Computed values

According to transition-state theory on r²SCAN+rVV10, the reaction O-H* + Ru(cymene)(chd) → O-Ru(cymene)(chd·H)* (Ru(cymene)(chd) = (1,3-cyclohexadiene)(p-cymene)ruthenium) on hydroxylated monoclinic ZrO$_2$($\bar{1}$11) facet bearing 4.5 bridging OH groups per square nanometer (1.33 nm² slab cell, gas phase at 10 Pa) (remark: this method missed its lab check on sticking probabilities; a lower path may exist; the saddle may be that of another motion; with estimated vibrations) has a log10(ν / s⁻¹) of the reaction out of the adsorbed state at 250 °C of 13.3 and a base-10 logarithm of the unimolecular rate constant from the adsorbed state in s⁻¹ at 250 °C of 3.3.
At the r²SCAN+rVV10 level, tetrakis(tert-butoxo)hafnium adsorbed on a full inhibitor layer of (dimethylamino)trimethylsilane (bound by SiMe3(NMe2) → SiC5H14N* + ½ H2; 1.9 per nm²) on clean Ru(0001) (1.57 nm² supercell) shows a d(Hf_mol···H_inh), shortest of 2.95 Å and a height of the precursor Hf atom above the topmost heavy atom of the undisturbed layer of 3.1 Å.
According to transition-state theory on optB88-vdW//r²SCAN+rVV10, the reaction Ru(tmm)(CO)3 → Ru(tmm)(CO)2* + CO* (Ru(tmm)(CO)3 = tricarbonyl(trimethylenemethane)ruthenium) at a full inhibitor layer of 2,2,6,6-tetramethyl-3,5-heptanedione (enol) (bound by Hthd → C11H19O2* + ½ H2; 1.7 per nm²) on pristine TiN(100) (1.78 nm² slab cell, gas phase at 10 Pa) (remark: not checked against measurements; from a constrained structure, not a true saddle; the product can fall back, so it assumes a further step that takes 1 s; with estimated vibrations) has a log10 of the net rate per site in s⁻¹ at 150 °C, ignoring competing reactions of -13.1, a log10 of the net rate per site in s⁻¹ at 250 °C, ignoring competing reactions of -13.2 and a log10 of the net rate per site in s⁻¹ at 350 °C, ignoring competing reactions of -13.3.
According to transition-state theory on rev-vdW-DF2//r²SCAN+rVV10, tetrakis(dimethylamido)hafnium adsorbed on a full inhibitor layer of CF3C2H4SH (bound by CF3C2H4SH + OH* → C3H4SF3* + H2O; 3.3 per nm²) on a-HfO$_2$ (6.7 OH/nm²) (1.19 nm² slab cell, gas phase at 10 Pa) (remark: not checked against measurements; one patch of a glass that a learned potential made; with estimated vibrations) has a log10 of the equilibrium site occupancy (fraction of sites) by the intact molecule at 250 °C, neglecting reactions of -9.4.
At the transition-state theory on HSE06-D3(BJ)//r²SCAN+rVV10 level, the reaction Si-H* + MoOCl4 → Si-(MoOCl4·H)* on Si(100)(2×1) saturated with one NH$_2$/H pair per dimer (all NH$_2$ on one side of the row) (1.18 nm² slab cell, gas phase at 10 Pa) (remark: r2SCAN+rVV10 missed its lab check on sticking probabilities; an electron probably moves on adsorption; the product can fall back, so it assumes a further step that takes 1 s; with estimated vibrations) shows a log10 of the net rate per site in s⁻¹ at 150 °C, ignoring competing reactions of -9.0, a log10 of the net rate per site in s⁻¹ at 250 °C, ignoring competing reactions of -7.5, a log10 of the net rate per site in s⁻¹ at 350 °C, ignoring competing reactions of -6.9 and a log10 of the net rate per site in s⁻¹ at 450 °C, ignoring competing reactions of -7.7.
At the transition-state theory on rev-vdW-DF2//r²SCAN+rVV10 level, RuO4 adsorbed on amorphous InGaZnO4 with 6.9 OH per nm² (1.16 nm² cell) (remark: not checked against measurements; one patch of a glass that a learned potential made; the slab has a lower form) shows an E$_a$(molecular desorption, 250 °C) in the Arrhenius rate law of 0.53 eV, a 150 °C rate constant for desorption as the intact molecule, as log10(k/s⁻¹) of 10.5, a 250 °C rate constant for desorption as the intact molecule, as log10(k/s⁻¹) of 11.8, a 350 °C rate constant for desorption as the intact molecule, as log10(k/s⁻¹) of 12.6 and a 450 °C rate constant for desorption as the intact molecule, as log10(k/s⁻¹) of 13.1.
At the RPBE//r²SCAN+rVV10 level, bis(ethylcyclopentadienyl)ruthenium adsorbed on O-precovered Mo(110) (θ = 0.5 ML, threefold hollows, 2×1 structure) (1.12 nm² supercell) (remark: not checked against measurements) shows an E$_{ads}$ of the molecule (negative = bound) of 0.53 eV.
At the transition-state theory on rev-vdW-DF2//r²SCAN+rVV10 level, the reaction O-H* + SiH2I2 → O-SiHI2* + H2 at a full inhibitor layer of (dimethylamino)trimethylsilane (bound by SiMe3(NMe2) + H* → SiC3H9* + C2H7N; 2.8 per nm²), less one molecule per cell, on a-SiO$_2$ (4.1 OH/nm²) (1.45 nm² slab cell, gas phase at 10 Pa) (remark: not checked against measurements; a higher saddle may lie on the way; an unconfirmed saddle; one patch of a glass that a learned potential made; the slab has a lower form; with estimated vibrations) shows a base-10 logarithm of the unimolecular rate constant from the adsorbed state in s⁻¹ at 400 °C of -1.3.
At the transition-state theory on rev-vdW-DF2//r²SCAN+rVV10 level, the reaction C4H12NSi* → CH3* + C3H9NSi* at a full inhibitor layer of bis(dimethylamino)dimethylsilane (bound by SiMe2(NMe2)2 → SiC4H12N* + C2H6N*; 1.3 per nm²) on bare W(110) (1.48 nm² cell) (remark: r2SCAN+rVV10 missed its lab check on layers' densities and losses; faster ways of decomposing weren't searched; the product can fall back, so it assumes a further step that takes 1 s; the products may lie far above their lowest places; with estimated vibrations) shows a log10 of the net rate per site in s⁻¹ at 150 °C, ignoring competing reactions of -5.4, a log10 of the net rate per site in s⁻¹ at 250 °C, ignoring competing reactions of -4.5, a log10 of the net rate per site in s⁻¹ at 350 °C, ignoring competing reactions of -3.9 and a log10 of the net rate per site in s⁻¹ at 450 °C, ignoring competing reactions of -3.4.
According to optB88-vdW//r²SCAN+rVV10, the reaction RuO4 → RuO3* + O* on clean Rh(111) (0.99 nm² supercell) (remark: r2SCAN+rVV10 missed its lab check on barriers; a higher saddle may lie on the way; a lower path may exist; its electronic state is in doubt; r2SCAN+rVV10's magnetism here may be an artefact) has an apparent activation energy relative to the separated reactants of -2.77 eV.
At the HSE06-D3(BJ)//r²SCAN+rVV10 level, the reaction Mo(cht)(CO)2* + H2 → MoH(cht)(CO)2* + H* (with that H on an atom that held the fragment) on amorphous MoO3 with 4.1 OH per nm² (a model of molybdenum's native oxide), carrying the product of Mo(cht)(CO)3 → Mo(cht)(CO)2* + CO (1.46 nm² supercell) (remark: not checked against measurements; a higher saddle may lie on the way; a lower path may exist; a spin crossing wasn't calculated; one patch of a glass that a learned potential made; the precursor's own reaction is doubtful; the reference surface relaxed to a lower form; the surface rearranged as it relaxed) shows an apparent activation energy relative to the separated reactants of 1.49 eV.
According to transition-state theory on optB88-vdW//r²SCAN+rVV10, tetrakis(dimethylamido)hafnium adsorbed on a full inhibitor layer of (3-aminopropyl)triethoxysilane (bound by APTES → SiC9H22NO3* + H*; 1.7 per nm²) on amorphous Si3N4 with 4.3 NH2 and 4.3 NH per nm² (1.16 nm² cell, gas at 10 Pa) (remark: not checked against measurements; one patch of a glass that a learned potential made; the reference layer relaxed to a lower form; the slab has a lower form; with estimated vibrations) has a log10 of the equilibrium site occupancy (fraction of sites) by the intact molecule at 250 °C, neglecting reactions of -8.9.
According to transition-state theory on r²SCAN+rVV10, the reaction AlH3(NMe3) → AlH2(NMe3)* + H* (AlH3(NMe3) = trihydrido(trimethylamine)aluminium) at a full inhibitor layer of aniline (bound by aniline → C6H6N* + ½ H2; 5.4 per nm²) on clean Cu(111) (1.48 nm² slab cell, gas phase at 10 Pa) (remark: not checked against measurements; a lower path may exist; from a constrained structure, not a true saddle; with estimated vibrations) has a log10(ν / s⁻¹) of the reaction out of the adsorbed state at 250 °C of 12.3 and a base-10 logarithm of the unimolecular rate constant from the adsorbed state in s⁻¹ at 250 °C of -25.6.
According to rev-vdW-DF2//r²SCAN+rVV10, the reaction O-H* + HfCl4 → O-HfCl3* + HCl at a full inhibitor layer of butanethiol (bound by BuSH + OH* → C4H9S* + H2O; 3.8 per nm²), less one molecule per cell, on OH-terminated disordered RuO$_2$ layer on Ru(0001) at 3.8 OH/nm², modelling native ruthenium oxide (1.57 nm² supercell) (remark: not checked against measurements; its electronic state is in doubt; one patch of a glass that a learned potential made; the reference layer relaxed to a lower form) has an apparent activation energy relative to the separated reactants of -0.46 eV, an E$_a$ from the adsorbed state of 0.95 eV, a ΔE$_{TS}$ = E$_{TS}$(with inhibitor) − E$_{TS}$(without inhibitor), best site on each surface of 0.20 eV, an E(adsorbed products) − E(separated reactants) of -0.69 eV and a ΔE$_r$ for non-interacting reactants going to non-interacting products of -0.53 eV.
According to r²SCAN+rVV10, the reaction Ru(acac)3 → C15H20O6Ru* + H* (by C-H scission; Ru(acac)3 = tris(acetylacetonato)ruthenium) on clean Co(0001) (1.47 nm² supercell) has a C–H separation at the saddle point for the bond that breaks of 1.81 Å and a TS imaginary frequency (lower bound) of 788 cm⁻¹.
At the transition-state theory on rev-vdW-DF2//r²SCAN+rVV10 level, MoCl5 adsorbed on bare β-Mo2N(001) (1.44 nm² slab cell, gas phase at 10 Pa) (remark: not checked against measurements; its electronic state is in doubt; r2SCAN+rVV10's magnetism here may be an artefact; the slab has a lower form) shows a log10 of the equilibrium site occupancy (fraction of sites) by the intact molecule at 250 °C, neglecting reactions of 0.0.
At the transition-state theory on optB88-vdW//r²SCAN+rVV10 level, the reaction [C4H9S]* + MoO2Cl2 → Cl* + [C4H9S]MoO2Cl at a full inhibitor layer of butanethiol (bound by BuSH + OH* → C4H9S* + H2O; 5.5 per nm²), less one molecule per cell, on OH-terminated wurtzite ZnO(0001) with a bridging hydroxyl density of 5.6 nm⁻² (1.44 nm² slab cell, gas phase at 10 Pa) (remark: not checked against measurements; in the adsorbed product the ligand only bridges to the surface; other bonds change too; the polar slab has an unscreened field; the separated products may be too high; with estimated vibrations) shows a log10(k$_{des}$/s⁻¹) of the gaseous product at 400 °C of 12.6.
According to transition-state theory on r²SCAN+rVV10, the reaction C5H4N* + H2O → pyridine + OH* at a full inhibitor layer of pyridine (bound by pyridine → C5H4N* + H*; 3.8 per nm²) on bare (001) face of TiSi$_2$ in the C54 structure (Strukturbericht notation) (1.57 nm² slab cell, gas phase at 10 Pa) (remark: this method missed its lab check on layers' densities and losses; other bonds change too; the loss may only thin the layer; the slab has a lower form) has a log10 of the net rate per site in s⁻¹ at 150 °C, ignoring competing reactions of -2.2, a log10 of the net rate per site in s⁻¹ at 250 °C, ignoring competing reactions of -1.5, a log10 of the net rate per site in s⁻¹ at 350 °C, ignoring competing reactions of -1.0 and a log10 of the net rate per site in s⁻¹ at 450 °C, ignoring competing reactions of -0.6.
According to r²SCAN+rVV10, the reaction [C4H12NSi]* + Ta(NMe2)5 → NMe2* + [C4H12NSi]Ta(NMe2)4* (Ta(NMe2)5 = pentakis(dimethylamido)tantalum) at a full inhibitor layer of bis(dimethylamino)dimethylsilane (bound by SiMe2(NMe2)2 → SiC4H12N* + C2H6N*; 1.3 per nm²) on bare c-TaN(100) (distorted) (1.54 nm² supercell) (remark: not checked against measurements; from a constrained structure, not a true saddle; its electronic state is in doubt; the ideal slab's distortion is peculiar to this cell) has an apparent activation energy relative to the separated reactants of 4.65 eV and an E$_a$ from the adsorbed state of 5.54 eV.
According to r²SCAN+rVV10, bis(tert-butylimido)bis(dimethylamido)molybdenum adsorbed on (0001) surface of wurtzite CoO bearing 5.7 bridging OH groups per square nanometre, representing cobalt native oxide (1.40 nm² supercell) (remark: not checked against measurements) has an E$_{ads}$ of the molecule (negative = bound) of -1.93 eV.
At the transition-state theory on rev-vdW-DF2//r²SCAN+rVV10 level, the reaction O-H* + MoO2Cl2 → O-MoO2Cl* + HCl at a full inhibitor layer of (dimethylamino)dimethyl(3,3,3-trifluoropropyl)silane (bound by SiMe2(C2H4CF3)(NMe2) + H* → SiC5H10F3* + C2H7N; 1.8 per nm²) on a-Al$_2$O$_3$ (7.2 OH/nm²) (1.11 nm² slab cell, gas phase at 10 Pa) (remark: not checked against measurements; from a constrained structure, not a true saddle; one patch of a glass that a learned potential made; the slab has a lower form; with estimated vibrations) shows an Arrhenius activation energy of the reaction from the adsorbed state at 400 °C of 0.90 eV, a base-10 logarithm of the unimolecular rate constant from the adsorbed state in s⁻¹ at 400 °C of 3.8 and a log10 γ (γ = reaction probability per collision) at 400 °C of -11.0.
According to transition-state theory on optB88-vdW//r²SCAN+rVV10, the reaction MoO2Cl2 → MoO2Cl* + Cl* at a full inhibitor layer of aniline (bound by aniline → aniline*; 1.3 per nm²), less one molecule per cell, on bare Ir(111) (1.59 nm² cell, gas at 10 Pa) (remark: not checked against measurements; an unconfirmed saddle; the product can fall back, so it assumes a further step that takes 1 s; with estimated vibrations) has a log10 of the net rate per site in s⁻¹ at 250 °C, ignoring competing reactions of 1.6, a log10 of the net rate per site in s⁻¹ at 400 °C, ignoring competing reactions of 1.3 and a log10 of the net rate per site in s⁻¹ at 550 °C, ignoring competing reactions of -0.2.
At the transition-state theory on HSE06-D3(BJ)//r²SCAN+rVV10 level, the reaction O-H* + HfCl4 → O-HfCl3* + HCl at a full inhibitor layer of (dimethylamino)trimethylsilane (bound by SiMe3(NMe2) + H* → SiC3H9* + C2H7N; 2.3 per nm²), less one molecule per cell, on hydroxylated rutile SnO2(110), with 4.7 terminal OH and 4.7 bridging OH per nm² (1.29 nm² cell, gas at 10 Pa) (remark: not checked against measurements; an unconfirmed saddle; sensitive to the slab's thickness; with estimated vibrations) shows a log10 of the net rate per site in s⁻¹ at 150 °C, ignoring competing reactions of 3.3, a log10 of the net rate per site in s⁻¹ at 250 °C, ignoring competing reactions of 4.1 and a log10 of the net rate per site in s⁻¹ at 350 °C, ignoring competing reactions of 4.1.
According to transition-state theory on rev-vdW-DF2//r²SCAN+rVV10, the reaction HfCp(NMe2)3 → Hf(C5H5)(NMe2)2* + NMe2* (HfCp(NMe2)3 = (cyclopentadienyl)tris(dimethylamido)hafnium) on pristine NiAl(110) (0.92 nm² slab cell, gas phase at 10 Pa) (remark: this method missed its lab check on sticking probabilities; crowded by its periodic images; the product can fall back, so it assumes a further step that takes 1 s; the saddle may be that of another motion) has a log10 of the net rate per site in s⁻¹ at 150 °C, ignoring competing reactions of -9.5, a log10 of the net rate per site in s⁻¹ at 250 °C, ignoring competing reactions of -11.3, a log10 of the net rate per site in s⁻¹ at 350 °C, ignoring competing reactions of -12.5 and a log10 of the net rate per site in s⁻¹ at 450 °C, ignoring competing reactions of -13.4.